Calculations on GeSi5N8 (space group I-4) (+4.5% (100) biaxial strain, out-of-plane dimension fixed) with r2SCAN meta-GGA yield a computed smallest direct gap of 3.530 eV. Calculations on cubic Li3Bi (space group Fm-3m) (-2.25% uniaxial strain along [111]) with GW (G0W0@PBE) yield a computed smallest direct gap of 1.898 eV.